DFT results

1. Co2PdNi2 (I4/mmm): DFT-PBEsol DOS within ~0.2 eV of EF 1.056 states/eV per atom, DOS spin polarization near EF -70.24 %, polycrystalline shear modulus in the Voigt-Reuss-Hill approximation 108.1 GPa, VRH-averaged elastic modulus E 279.3 GPa, C11 404.6 GPa, C12 95.29 GPa
2. MgB2F8 (C2/m): mTASK average electron effective mass 0.62 m₀
3. Nb2Mn3Rh (P63/mmc), neutral Mn vacancy, 36-atom cell, from the pure elements: DFT-HSE06 (remark: doubtful: it includes the strain energy of another functional's geometry) E_f 0.64 eV
4. MgGeN2 (I-42d): DFT-PBEsol compression modulus 155 GPa
5. SrPd2S4 (P21/m), point defect S_Pd^0 (site 1 of 2), 28-atom supercell, referenced to the pure elements: DFT-PBEsol E_f 1.77 eV
6. MnPd5Bi (P4/mmm), point defect Mn_Bi^0, 28-atom supercell, referenced to the pure elements: PET-OMat-S (machine-learned potential) E_f 1.22 eV
7. VRuRhZn (F-43m): DFT-PBEsol mean atomic volume 13.1 Å³ per atom
8. HfTi3Ni4Si4 (P-43m), point defect Ni_Si^0 (site 2 of 2), 24-atom simulation cell: vdW-DF-C09 cell spin magnetic moment 0.002 Bohr magnetons, largest local spin magnetic moment μ_spin 0.001 Bohr magnetons